Calculated properties

hybrid DFT (HSE06) predicts that Ca2ZnCdP2 (P2/m) (2 + 2 superlattice) has a mass density of 3.854 g/cm^3, an average nearest-neighbor distance of 2.670 angstrom, a lattice parameter a of 6.806 angstrom, a b-axis length of 4.138 angstrom, a c-axis lattice parameter of 9.979 angstrom and a conventional-cell β of 101.2 degrees.

DFT (r2SCAN) predicts that the tantalum molybdenum vanadium carbide TaMoV2C2 (Pm) has a mass density of 9.316 g/cm^3, an average nearest-neighbor distance of 2.064 angstrom, a lattice parameter a of 4.666 angstrom, a b-axis length of 2.963 angstrom, a c-axis lattice parameter of 5.199 angstrom and a conventional-cell β of 92.82 degrees.